First-principles data

At the DFT-PBEsol level, the band of the N-H stretch of hydrogen-bonded NH bonded to two Si (one mode per cell) at the reacting site after the step N-H* + HfBr4 → N-HfBr3* + HBr on β-phase Si<sub>3</sub>N<sub>4</sub> (0001) surface with areal densities of 6.0 NH<sub>2</sub>/nm² and 6.0 NH/nm² (in-plane cell area of 1.5 nm²) (remark: the product may have lower forms) shows a mean bond length ⟨r⟩ of the stretching bonds of 1.060 Å.
According to rev-vdW-DF2, the band of the C-H stretch of CH2 bonded to C and Ga (mixed with the C-H stretch of CH3 bonded to C; the higher in wavenumber of 2 such; one mode per cell) at the reacting site after the step O-H* + GaEt3 → O-GaEt2* + C2H6 on hydroxylated (-111) face of monoclinic-phase HfO<sub>2</sub> with singly coordinated OH at 2.3 nm⁻² and bridging OH at 2.3 nm⁻² (in-plane cell area of 1.3 nm²) (remark: the product may have lower forms) has a mean bond length ⟨r⟩ of the stretching bonds of 1.105 Å.
According to DFT-PBEsol, the band of the antisymmetric C-H stretch of CH3 bonded to Si (the higher in wavenumber of 2 such; 3 modes per cell) at the reacting site after the step O-H* + O-SiMe2(NMe2)* → (O)2SiMe2* + HNMe2 (earlier: SiMe2(NMe2)2 binds at O-H and loses NMe2 as HNMe2) on a-InGaZnO<sub>4</sub> with 6.9 surface OH sites per nm² (in-plane cell area of 1.2 nm²) (remark: one small patch, and a learned potential made the glass; the product may have lower forms) has a mean bond length ⟨r⟩ of the stretching bonds of 1.103 Å.
At the r2SCAN+rVV10 level, the band of the Ge-Si stretch of SiH bonded to two Cl and Ge (one mode per cell) at the reacting site after the step SiHCl3(g) → SiHCl2* + Cl* (at two bonded surface atoms (bare Ge and bare Ge)) on otherwise H-saturated Si(110) surface (in-plane cell area of 1.3 nm²) (remark: the product may have lower forms) shows a mean bond length ⟨r⟩ of the stretching bonds of 2.403 Å, an interatomic force constant along the bond axis, from the Cartesian Hessian of 7.8 eV/Å² and a share of the assigned vibration in the band of 67 %.
According to DFT-PBEsol, the band of the symmetric N-C stretch of CH3 bonded to N (one mode per cell) at the reacting site after the step SiMe3(NMe2) → SiMe3* + NMe2* on hexagonal-phase La<sub>2</sub>O<sub>3</sub>(0001), bare (in-plane cell area of 1.2 nm²) (remark: the product may have lower forms) has a mean bond length ⟨r⟩ of the stretching bonds of 1.446 Å.
According to rev-vdW-DF2, the band of the antisymmetric N-C stretch of CH3 bonded to N (one mode per cell) at the reacting site after the step SiMe3(NMe2) → SiMe3* + NMe2* on pristine Ge(100) in the p(2×2) asymmetric-dimer structure (in-plane cell area of 1.3 nm²) (remark: the product may have lower forms) has a mean bond length ⟨r⟩ of the stretching bonds of 1.454 Å.
At the DFT-PBEsol level, the band of the O-H stretch of hydrogen-bonded OH bonded to Si (the lower in wavenumber of 2 such; one mode per cell) at the reacting site after the step Hf-O-H* + InMe3 → Hf-O-InMe2* + CH4 (earlier: HfCl4 binds at O-H and loses Cl as HCl, then H2O replaces the grafted group's Cl with OH, releasing HCl (three times)) on OH-terminated α-cristobalite SiO<sub>2</sub>(101) with 4.9 single Si-OH groups per nm² (in-plane cell area of 1.6 nm²) (remark: the product may have lower forms) shows a mean bond length ⟨r⟩ of the stretching bonds of 1.022 Å.
According to DFT-PBEsol, the band of the symmetric C-H stretch of CH3 bonded to Si (3 modes per cell) at the reacting site after the step SiMe3(NMe2) → SiMe3* + NMe2* on clean Cu(100) (in-plane cell area of 1.0 nm²) (remark: the product may have lower forms) has a mean bond length ⟨r⟩ of the stretching bonds of 1.107 Å.
At the r2SCAN+rVV10 level, the band of the C-H stretch of CH3 bonded to C (the lower in wavenumber of 2 such; 2 modes per cell) at the reacting site after the step SiH3(NiPr2) → SiH3* + NiPr2* on clean Ru(0001) (in-plane cell area of 1.0 nm²) (remark: the product may have lower forms) shows a mean bond length ⟨r⟩ of the stretching bonds of 1.105 Å and an interatomic force constant along the bond axis, from the Cartesian Hessian of 26.2 eV/Å².
At the rev-vdW-DF2 level, the band of the In-O stretch of O bonded to Hf and three In (mixed with the In-O stretch of O bonded to Hf and two In; symmetric Hf-Cl stretch of Cl bonded to Hf; one mode per cell) at the reacting site after the step HfCl4 → HfCl3* + Cl* on clean bixbyite-type In<sub>2</sub>O<sub>3</sub>(111) surface (in-plane cell area of 1.8 nm²) (remark: the product may have lower forms) shows a mean bond length ⟨r⟩ of the stretching bonds of 2.242 Å.
According to r2SCAN+rVV10, the band of the symmetric C-H stretch of CH3 bonded to C (2 modes per cell) at the reacting site after the step Ru(dmbd)(CO)3 → Ru(dmbd)(CO)2* + CO* (dmbd = 2,3-dimethylbutadiene) on clean W(110) (in-plane cell area of 1.1 nm²) (remark: the product may have lower forms) has a mean bond length ⟨r⟩ of the stretching bonds of 1.096 Å and an interatomic force constant along the bond axis, from the Cartesian Hessian of 28.9 eV/Å².
According to r2SCAN+rVV10, the band of the Al-Si stretch of Si bonded to Al and three C (mixed with the motion of the slab's own bonds; 2 modes per cell) at the reacting site before the step SiMe3* → SiMe2* + Me* (earlier: SiMe3(NMe2) dissociates at its bond to NMe2) on clean Al(111) (in-plane cell area of 1.1 nm²) has a mean bond length ⟨r⟩ of the stretching bonds of 2.510 Å, an interatomic force constant along the bond axis, from the Cartesian Hessian of 5.5 eV/Å² and a share of the assigned vibration in the band of 28 %.
According to r2SCAN+rVV10, the band of the symmetric C-H stretch of CH3 bonded to C (the higher in wavenumber of 2 such; one mode per cell) at the reacting site before the step ZnEt* → Zn* + Et* (earlier: ZnEt2 dissociates at its bond to Et) on clean Ir(111) (in-plane cell area of 1.0 nm²) has a mean bond length ⟨r⟩ of the stretching bonds of 1.096 Å.
According to rev-vdW-DF2, the band of the O-H stretch of weakly hydrogen-bonded OH bonded to two Al and Mo (one mode per cell) at the reacting site before the step O-H* + (O)2MoF4* → (O)3MoF3* + HF (earlier: MoF6 binds at O-H and loses F as HF, then the grafted group loses F as HF to another O-H) on surface-hydroxylated α-Al<sub>2</sub>O<sub>3</sub>(0001) with bridge-bonded OH at an areal density of 15.3 nm⁻² (in-plane cell area of 1.4 nm²) has a mean bond length ⟨r⟩ of the stretching bonds of 0.974 Å.
According to rev-vdW-DF2, the band of the symmetric P-H stretch of PH2 bonded to Si (one mode per cell) at the reacting site after the step PH3(g) → PH2* + H* (at the two atoms of one dimer (bare Si and bare Si)) on clean Si<sub>0.75</sub>Ge<sub>0.25</sub>(001)-(2×1) surface (in-plane cell area of 2.4 nm²) (remark: the product may have lower forms) has a mean bond length ⟨r⟩ of the stretching bonds of 1.438 Å.
At the r2SCAN+rVV10 level, the band of the Si-Si stretch of SiH2 bonded to C and Si (mixed with the motion of the slab's own bonds; one mode per cell) at the reacting site after the step SiH3CH3(g) → SiH2CH3* + H* (at the two atoms of one dimer (bare Si and bare Si)) on clean Si0.25Ge0.75(001)-2×1 (2.5 nm² cell) (remark: the product may have lower forms) shows a mean bond length ⟨r⟩ of the stretching bonds of 2.338 Å, an interatomic force constant along the bond axis, from the Cartesian Hessian of 9.0 eV/Å² and a share of the assigned vibration in the band of 61 %.
According to DFT-PBEsol, the band of the antisymmetric Al-N stretch of N bonded to three Al and Si (mixed with the skeletal bend at Al bonded to four N; the higher in wavenumber of 2 such; 2 modes per cell) at the reacting site after the step SiMe3(NMe2) → SiMe3* + NMe2* on bare AlN(10-10) surface (in-plane cell area of 0.9 nm²) (remark: the product may have lower forms) has a mean bond length ⟨r⟩ of the stretching bonds of 1.931 Å.
According to rev-vdW-DF2, the band of the N-H stretch of weakly hydrogen-bonded NH bonded to three Ga (one mode per cell) at the reacting site before the step N-H* + HfCl4 → N-HfCl3* + HCl on GaN(10-10) slab with a single H adsorbed on every top-layer N and a single NH<sub>2</sub> on every top-layer Ga (in-plane cell area of 1.0 nm²) has a mean bond length ⟨r⟩ of the stretching bonds of 1.037 Å.